DFT results

Pb3Ge5 (space group Amm2) | WC | DOS near EF (about ±0.2 eV): 0.200 states/eV per atom
Mn3Ni2 (space group P4/mmm) | DFT (PBEsol) (remark: doubtful) | DOS near EF (about ±0.2 eV): 0.860 states/eV per atom | spin polarization around the Fermi energy: -18.93 % | Hill shear modulus: 61.12 GPa | polycrystalline Young's modulus (Hill): 164.0 GPa | C11: 248.9 GPa | C12: 100.9 GPa
InGa2B2As5 (space group R3m) | r²SCAN+SOC | enthalpy of formation: -0.03 eV per atom
Ti3Mo2 (space group R-3m), (0001)-plane biaxial strain: +2% | optB88-vdW | atomic volume: 16.5 Å^3/atom
Na2MgZrTe4 (space group P2/m) | DFT (r2SCAN) | atomic volume: 29.1 Å^3/atom
TiPtCu (space group P-6m2) | SCAN+rVV10 | enthalpy of formation: -0.67 eV per atom
ordered SnS0.25Se0.75 (space group R-3m), -3.6% uniaxial deformation along [1-100] | PET-OMAD-S (machine-learned potential) (remark: without LO-TO splitting) | maximum zone-center phonon frequency (no LO-TO splitting): 196 cm^-1
Zr2FeRh (space group P4/mmm) | DFT (PBEsol) | incompressibility: 170 GPa